Computed values

Calculations on BaAgCd2F8 (space group P-1) with r2SCAN shifted to the HSE06 gap yield a direct absorption onset at α = 1 μm⁻¹ of 3.10 eV, a calculated onset–gap separation (E_onset − E_gap) of 0.06 eV, a direct absorption onset at α = 10 μm⁻¹ of 3.10 eV, an absorption coefficient at 589 nm from direct transitions of 0.00 per μm and an ideal PCE at 0.5 μm absorber thickness (direct transitions only) of 0.6 %.